| Formula | Symmetry | Theory | Remark | Mixing energy relative to Ti$_3$MoCu$_2$ and Ti$_3$TaCu$_2$ in the P4/mmm structure [meV atom⁻¹] |
|---|---|---|---|---|
| Ti₆TaMoCu₄ | I4/mmm, #139 | LDA | doubtful: it includes the strain energy of another functional's geometry | 21.38 |